- HfTi2N3 [P-3m1]: PBEsol a-axis length 3.059 Å, c lattice constant 7.420 Å
- Cu [Fm-3m], Fe substituting for Cu, 1 in 27: PBEsol a-axis length 3.555 Å, average nearest-neighbor distance at the 12-coordinate dopant site 2.500 Å, lattice volume change on a per-atom basis -0.274 %